DFT results

With DFT (LDA), we obtain for an α-In2Se3-type monolayer of In2S3 (at +1% biaxial strain, in a form with sixfold metals and the middle anion moved towards a lower metal, on the polar form's lattice) (remark: not checked against measurements) an E − E_polar of -20.42 meV per 5-atom cell.

Calculations on monolayer Ga2Se3 in the α-In2Se3 structure (at -4% biaxial strain, in a form with sixfold metals and the middle anion moved towards a lower metal, on the polar form's lattice) with DFT (LDA) (remark: not checked against measurements; the gap closes away from the polar form, so it's sensitive to the k-mesh) yield an E − E_polar of 33.94 meV per 5-atom cell.

Calculations on monolayer Ga2S3 in the α-In2Se3 structure (at -1% biaxial strain, in a form with sixfold metals and the middle anion moved along a lattice vector, on the polar form's lattice) with DFT (LDA) (remark: not checked against measurements) yield an E − E_polar of 112.32 meV per 5-atom cell.

With DFT (LDA), we obtain for an α-In2Se3 monolayer (at +2% biaxial strain, in a form with sixfold metals and the middle anion moved along a lattice vector, on the polar form's lattice) (remark: not checked against measurements) an E − E_polar of 33.32 meV per 5-atom cell.